* CaCl2-type PtO2, temperature: 300, mass of: O, mass: 32.0: Boltzmann equation in r2SCAN, with O's mass set to 32 relative coherence contribution to the lattice thermal conductivity at 300 K (BTE, r2SCAN, one element's mass changed) 0.0 %, four-phonon scattering fraction for heat-carrying modes at 300 K from the Boltzmann transport equation with r2SCAN and an altered atomic mass for one element 3 %, κ-weighted median phonon MFP at 300 K with mass substitution on one element (Boltzmann transport, r2SCAN meta-GGA) 89.8 nm